Q: What does ωB97X-D3(BJ) give for an intermediate of the gas-phase reaction Ru(C2H5)Cp(CO)2 + Si(OH)(OSiH3)3 → Ru(C2H5)(OH)(CO)2 + Si(OSiH3)3(cyclo[CHCHCHCHCH]) (singlet, with both the old and the new bonds; second reactant: a molecular model of a lone silanol; surface modeled: silica)?
A: The entropy at 298 K and 1 bar relative to the separated reactants is -252.4 J/(mol K), the Ru-O distance (additional bond between the two reactants) is 2.08 Å, the Ru-O Mayer bond order (additional bond between the two reactants) is 0.25 and the total Hirshfeld charge on the first reactant's atoms is 0.22 e.

Q: What does ωB97X-D3(BJ) give for the product complex of the gas-phase silylation Cu(iPr-amd) + Si2Cl6 → Cu(SiCl3) + SiCl3N(C(CH3)(NCH(CH3)2))(CH(CH3)2) (singlet; iPr-amd: N,N'-diisopropylacetamidinate)?
A: The entropy at 298 K and 1 bar relative to the separated reactants is -199.6 J/(mol K), the Cu-Cl distance (additional bond between the two reactants) is 2.26 Å, the Cu-Cl Mayer bond order (additional bond between the two reactants) is 0.51, the C-Si distance (additional bond between the two reactants) is 2.30 Å, the C-Si Mayer bond order (additional bond between the two reactants) is 0.14 and the total Hirshfeld charge on the first reactant's atoms is 0.40 e.